DFT results

hydroxylated α-Al2O3(0001) surface with 15.3 bridging OH groups per nm², Al atom (in CH3Al; bonded to C, and to 3 O of the surface) of the adsorbed product of the step O-H* + O-AlMe2* → (O)2AlMe* + CH4 (earlier: AlMe3 monomer binds at O-H and loses Me as CH4), θ = 0.73 nm⁻² by PBEsol ΔSCF on r²SCAN+rVV10 geometries (remark: not checked against measurements; the product may have lower forms) => XPS chemical shift of Al 2p3/2 with respect to Al bound to 3 C in gaseous trimethylaluminium -2.04 eV